Computed values

HSE06 predicts that ScInO3 [No. 31] (remark: doubtful: it includes the strain energy of another functional's geometry) has a formation energy referenced to the Pnma phases of Sc2O3 and In2O3 of 19.09 meV/atom.